DFT results

According to r2SCAN+rVV10, a slab model of the orthorhombic Pca21 Hf₀.₅Zr₀.₅O₂ (011) surface (free-standing, 8 cation layers) (polar axis c, Hf and Zr in alternate planes, 1×2 cell, with 3 × (F⁻ added on the positive face and O replaced by F on the negative face) per 75 Å² cell) (remark: not checked against measurements; it may have no barrier to the lower form; only metastable) has a vacuum level of the positively polarized surface relative to the negatively polarized surface of -0.01 eV. According to r2SCAN+rVV10, one H2 molecule in amorphous LaAlO3 (at one cell's bottleneck, in a ring of 1 Al, 3 La and 4 O atoms, centred 1.83 Å from the nearest atom of the undisturbed glass, closest contact H to O 1.89 Å) (remark: not checked against measurements; a learned potential made the glass; for the intact gas, which may also react with the glass; a lower path may be missing) has an activation energy for permeation, from the gas phase to the top of the easiest path through the glass of 1.36 eV and a zero-point energy correction to the permeation barrier of 0.19 eV.